Calculated properties

Crystal; Functional; Remark; Ti-F bond length in the transition state (breaking bond) [Å]; F-Si bond length in the transition state (forming bond) [Å]; Modulus of the imaginary harmonic frequency of the transition structure on a rigid slab [cm^-1]; Q_ads^TS (Bader, net) [e]; ZPE correction to the forward barrier [eV]
reaction TiF₄* + SiCl₃* → TiF₃* + SiCl₃F* on Si/Ti-terminated C54-TiSi₂(131) (axes a < b < c); rev-vdW-DF2; further bonds break past the saddle; 3.56; 2.76; 36; -1.19; 0.00